First-principles data

Compound	Space group	Case	Method	Result
FeB-type TiSi	Pnma	(001) surface, 5.0 Å film	r2SCAN	electronic density of states near the Fermi level (within about 0.2 eV) 1.075 states/eV per atom
monoclinic HfPtS2Se2	Pm	Br replacing Se (Br_{Se}) (next to 2 Hf and 1 Pt), 1 in 8	vdW-DF-C09	computed energy separation between the highest filled and lowest empty states 0.000 eV